First-principles data

Sr2Cu2AlGaN2 (P21/m), 2 + 2 superlattice by HSE06 hybrid DFT → formation energy -0.43 eV per atom
TaOF2 (P4/mmm) by r2SCAN meta-GGA → mean atomic volume 16.0 Å3/atom
SrPtSnSiGe (P4mm), 1 + 1 superlattice by r2SCAN meta-GGA → mean atomic volume 21.6 Å3/atom
tetragonal CaMg2Sb2 (I4/mmm) by DFT (PBEsol) → formation energy -0.55 eV per atom
Ba6SnGeO2 (Pmma), 2 + 2 superlattice by DFT (PBEsol) → mean atomic volume 30.6 Å3/atom
monoclinic SrY2Se2S2 (P2/m), 1 + 1 superlattice by HSE06 hybrid DFT → mean atomic volume 28.8 Å3/atom
orthorhombic PbZrO3 (Amm2) by LAK (remark: doubtful: it includes the strain energy of another functional's geometry) → formation energy -2.83 eV per atom
monoclinic AgAlGaS3Br (Cm), 1 + 1 superlattice by AM05 (remark: doubtful) → reciprocal of the direction-averaged inverse hole effective mass 1.155 m0